Simulation summary

Q: What does r²SCAN+rVV10 give for InMo3Se3 [P63/m, hexagonal]?
A: The ε″ (interband, 0.5 eV) is 0.01, the ε″ (interband, 0.75 eV) is 0.03, the ε″ (interband, 1 eV) is 0.62, the ε″ (interband, 1.25 eV) is 0.87, the ε″ (interband, 1.5 eV) is 5.8 and the ε″ (interband, 2 eV) is 11.

Q: What does r²SCAN+rVV10 shifted to the HSE06 gap give for Cs3SrSn2Cl9 [P-3m1, trigonal]?
A: The long-wavelength index of refraction is 1.87, the clamped-ion dielectric permittivity ε(∞) is 3.49, the 589 nm refractive index is 1.96, the long-wavelength Δn is 0.006, the double refraction for 589 nm light is 0.010 and the Abbe value is 11.

Task: estimate the r2SCAN result for SmPtAs [P63/mmc, hexagonal].
Answer: mean Bader charge on samarium atoms 1.74 e, mean Bader charge on platinum atoms -1.10 e and mean Bader charge on arsenic atoms -0.64 e

Task: estimate the r2SCAN result for FeCoP4 [P2/m, monoclinic].
Answer: d ln μ/d ln V of the magnetic moment μ 1.85 and bulk modulus 166 GPa